Simulation summary

Crystal & Space group & Case & Functional & Remark & Result \\
\hline
Ni$_{3}$Pd$_{3}$FeMn & Pmmm & +2.4% uniaxial deformation along [010] & r2SCAN+rVV10 & - & magnetic moment 1.30 μB/atom \\
TaSiC2 & R3m & - & PBEsol & - & formation enthalpy 0.09 eV per atom \\
ZrTiSi4 & C2/m & +0.5% biaxial strain in the (010) plane & PET-MAD-S 1.6 (machine-learned potential) & - & strain energy per atom 0.533 meV/atom; mean biaxial stress (tension positive) 1.091 GPa \\
hexagonal close-packed Pd & - & - & WC+SOC & - & DOS within ~0.2 eV of E$_{F}$ 2.261 states/eV per atom \\
Co$_{3}$IrSi$_{4}$ & R3 & - & PW91 & doubtful: it includes the strain energy of another functional's geometry & formation enthalpy -0.53 eV per atom \\
In$_{3}$NiPd & P3m1 & -0.75% uniaxial deformation along [11$\bar{2}$0] & PBEsol & - & average lateral strain 0.243 % \\
LuLaO$_{3}$ & P3m1 & +1% (0001) biaxial strain & r2SCAN & - & volume 14.7 Å3/atom \\
Ru2NiAl3 & P-3m1 & - & PBE & - & calculated density 7.258 g/cc; average nearest-neighbor distance 2.541 Å; lattice parameter along the a axis 4.200 Å; c-axis length 5.120 Å; average distance from the Ni site to its 8 nearest neighbors 2.571 Å \\